First-principles data

MACE-MPA-0 (machine-learned potential) run on CuZnAlAs2 [Pmmm] finished: ΔH_f = 0.2 eV/atom
DFT (LDA) run on SnGeO2 [P4/nmm] (remark: doubtful: it includes the strain energy of another functional's geometry) finished: ΔH_f = -1.4 eV/atom
MACE-MPA-0 (machine-learned potential) run on antiperovskite Cr3GaN finished: ΔH_f = -0.3 eV/atom
PET-OMat-S (machine-learned potential) run on GeSi9 [Cm] finished: ΔH_f = 0.0 eV/atom
SevenNet-0 (machine-learned potential) run on Ti8C5 [R-3m] finished: ΔH_f = -0.8 eV/atom
PBE+D3(BJ) run on ZrSnS4 [C2/m] finished: ΔH_f = -1.1 eV/atom
WC run on ZrTiS4 [Cmmm] finished: ΔH_f = -1.5 eV/atom
SevenNet-0 (machine-learned potential) run on PbSnO2S [P4/mmm] finished: ΔH_f = -0.9 eV/atom
AM05 run on CoPdGe [P4/nmm] finished: ΔH_f = -0.4 eV/atom
PET-OMAD-S (machine-learned potential) run on CdSbSnBr [Pmmn] finished: ΔH_f = -0.3 eV/atom
DFT-PBEsol run on InGaAl2O6 [Cm] (remark: doubtful: it includes the strain energy of another functional's geometry) finished: ΔH_f = -2.3 eV/atom
LAK run on TaNbRu2 [I4/mmm] finished: ΔH_f = -0.3 eV/atom
PET-OMat-S (machine-learned potential) run on Ti3TaSi3Ge [Pm] finished: ΔH_f = -0.6 eV/atom
DFT (LDA) run on Ga2InAlP4 [P3m1], P3m1-type order, 30% pairs of dissimilar atoms (remark: doubtful: it includes the strain energy of another functional's geometry) finished: ΔH_f = -0.4 eV/atom
optB88-vdW run on tetragonal Mo5Si3 (remark: doubtful: it includes the strain energy of another functional's geometry) finished: ΔH_f = -0.2 eV/atom [expt.: formation enthalpy = -67 kcal/mol, or -0.363 eV/atom (T1 tetragonal)]
DFT-PBE run on Sr3Hf2SnO9 [P4/mmm] finished: ΔH_f = -3.0 eV/atom